{"compound": "PtSiS", "space_group": "Pca2_1", "method": "DFT-r2SCAN", "energy of formation [eV/atom]": -0.8}